Calculated properties

[HSE06] BeLiAs (F-43m): formation energy = -0.51 eV per atom
[r2SCAN] LaFe2O6 (P-31m): density = 5.35 g/cm³, energy above competing phases = -33 meV/atom, cohesive energy = 5.43 eV/atom
[vdW-DF3-opt2] InOBr (Pmmn): volume = 21.5 Å³ per atom
[r²SCAN+rVV10] BiTlK2Cl6 (Pc): formation energy = -1.68 eV per atom
[r2SCAN] sulvanite-type Cu3TaS4 (P-43m): electronic permittivity by r2SCAN = 5.82
[r²SCAN+rVV10] Ba4Mo9S22 (P1): volume = 21.3 Å³ per atom
[r²SCAN+U] VFeF6 (P21/c): density = 3.64 g/cm³, energy above competing phases = 1 meV/atom
[r2SCAN] Fe3Al2B2 (Cmmm): density = 5.77 g/cm³, energy above competing phases = 24 meV/atom, cohesive energy = 5.06 eV/atom, states at Fermi level = 0.34 per eV per atom
[PBE] Ni2S5 (P21): density = 2.51 g/cm³, energy above competing phases = 49 meV/atom, cohesive energy = 3.75 eV/atom
[r2SCAN] Zn8Pd9Ca2 (R-3m): density = 8.21 g/cm³, cohesive energy = 3.33 eV/atom, states at Fermi level = 0.26 per eV per atom
[r2SCAN] Ac2ZnO2Br4 (P-4m2): magnetic moment = 0.00 μB per atom
[HSE06, on the structure from r²SCAN+U, of the electrons alone, at long wavelengths] V3Be2F13 (R-3m): refractive index in HSE06 = 1.306, birefringence in HSE06 = 0.069
[PBE0] CrF2 (P21/c): largest atomic moment = 3.12 μB, magnetisation = 0.00 T, lead of parallel spins over the best other order = -4 meV per magnetic atom; vs experimental value: ordered moment 3.96 μB (for Cr, 4.2 K)
[r2SCAN] NiSc3Si5 (Cmmm): formation energy = -0.73 eV per atom
[PBE] Fe3Ge2Sb (P6/mmm): theoretical band gap = 0.00 eV
[r2SCAN] CuRaBS3 (C2/m): density = 4.58 g/cm³, energy above competing phases = 41 meV/atom, cohesive energy = 4.49 eV/atom
[r²SCAN+rVV10] TlBiCu2O4 (Imm2): formation energy = -0.91 eV per atom
[r²SCAN+U] MnFe2GeO6 (R3): magnetic moment = 0.50 μB per atom
[r2SCAN] Mg2ScO5B (Cm): volume = 10.1 Å³ per atom
[r²SCAN+U] CoAsO4 (Pmn21): theoretical least direct gap = 1.39 eV
[r2SCAN] Fe3Sr2As4 (P2/c) (remark: the magnetic order is undecided): largest atomic moment = 2.98 μB, magnetisation = 0.00 T, size of the spin polarisation at Fermi level = 0.0 %, lead of parallel spins over the best other order = -215.9 meV per magnetic atom
[r2SCAN] YCu (Pm-3m): volume = 20.8 Å³ per atom
[r2SCAN] V4MgO5 (I4/mmm), gap: HSE06, wavelength: 589, thickness: 500: theoretical Kane energy of the transition across the least direct gap = 0.00 eV
[evGW0 from PBE] Ca2BrClF2 (P4mm): least direct gap by evGW0 = 8.80 eV
[r²SCANh] Ba2Sr2Ta2O9 (P-3m1): theoretical band gap = 4.86 eV
[r²SCAN+rVV10] MnLi2F5 (P-1): density = 3.41 g/cm³, energy above competing phases = 33 meV/atom, cohesive energy = 4.42 eV/atom
[r2SCAN] Cu4Cs2ClF11 (P21): magnetic moment = 0.00 μB per atom
[r²SCAN+rVV10] LiCa2P (P63/mmc): volume = 25.9 Å³ per atom
[HSE06] NbSBr (R3m): theoretical band gap = 1.13 eV
[r2SCAN] PdCuF6 (P-1): shear modulus = 25 GPa, Young's modulus = 64 GPa
[r²SCAN+rVV10] AgBaP (P63/mmc): shear modulus = 37 GPa, Young's modulus = 93 GPa
[r²SCAN+U] Ba2Ge2VO7Cl (P4bm): volume = 16.3 Å³ per atom